free-standing Hf₀.₅Zr₀.₅O₂ slab (parent phase: monoclinic P21/c, orientation: (1̄11), cation layers: 5), Hf/Zr alternating plane by plane, after adsorption of 1 HF per side per 44 Å² cell
functional: one-shot HSE06 on r²SCAN+rVV10 orbitals and geometries
remark: not checked against measurements; sensitive to the arrangement of H
ionization energy shift with respect to the bare film (referenced to the bulk band edge, average of both faces): -0.42 eV

free-standing (110) slab of tetragonal (P42/nmc) ZrO₂ with 6 cation layers, indices for (a, b, c) = (3.6, 3.6, 5.2) Å, 1 NH₃(ads) per 26 Å² on each side
functional: one-shot HSE06 on r²SCAN+rVV10 orbitals and geometries
remark: not checked against measurements; it may have no barrier to the lower form; sensitive to the arrangement of H; only metastable
ionization energy shift with respect to the bare film (referenced to the bulk band edge, average of both faces): -1.40 eV

a free-standing (111) film of 5 cation layers cut from non-polar orthorhombic (Pbcn) HfO2, indexed on a 4.9 × 5.7 × 5.2 Å cell, with 4 H2O taken up on each face per 48 Å² cell
functional: one-shot HSE06 on r²SCAN+rVV10 orbitals and geometries
remark: not checked against measurements; some molecules are loosely bound and turn easily; sensitive to the arrangement of H
ionization energy shift with respect to the bare film (referenced to the bulk band edge, average of both faces): -0.77 eV